## Ra2SiO4 in P213
HSE06 results
calculated band gap: 4.80 eV

## As3 Ga4 P1 in P-43m
r²SCAN results
volume: 22.1 Å³/atom